First-principles data

The (100) facet of Mn₃Al₂B₂ [Cmmm] (4.3 Å film) was studied in PBEsol (remark: doubtful), where its N(E) within ~0.2 eV of EF equals 0.835 states/eV per atom and its maximum local spin moment equals 3.512 Bohr magnetons.
Within EAM (force field), Ti₅Pt [P2/m] is found to have a modulus of rigidity (Hill average) of 31.56 GPa, an aggregate Young's modulus Y (VRH) of 87.67 GPa, a Poisson's ratio νH in the Hill approximation of 0.389, a longitudinal wave speed cL in a polycrystal of 5.005 km s⁻¹, a S-wave velocity of the polycrystalline material of 2.134 km s⁻¹ and a Debye temperature derived from elastic moduli of 277.4 K.
Within r2SCAN, neutral interstitial F in SrCaCr₂O₈ [I-4m2] (36-atom cell) is found to have a total spin moment ms of the cell of 1 Bohr magnetons and a maximum local spin moment of 0.541 Bohr magnetons.
The (110) facet of MgLaNiAl [Cmc2₁] (11.9 Å film) was studied in HISS+SOC, where its work function Φ equals 4.10 eV.